Computed values

Crystal & Space group & Case & Method & Work function [eV] \\
\hline
Nb4Pt & Fmmm, orthorhombic & (100)-oriented surface, 3.4 Å thick film & WC & 3.44 \\